First-principles data

- SiO2 on Si0.75Ge0.25(001) strained to Si, Si dangling bond (backed by two Si and one Ge, a model of the Pb1 centre) near the interface, 1.0 Å into the Si0.75Ge0.25 from interface 1, total charge 0, reaction: Si• + H2S → Si-SH + H: r²SCAN + harmonic transition-state theory (remark: one path at one site in one model; an end point may not be fully relaxed; the end is hardly a minimum; only H's modes are counted; no tunnelling; not checked against measurements) H/D KIE for the reverse step at 125 °C 1.4, H/D KIE for the reverse step at 400 °C 1.4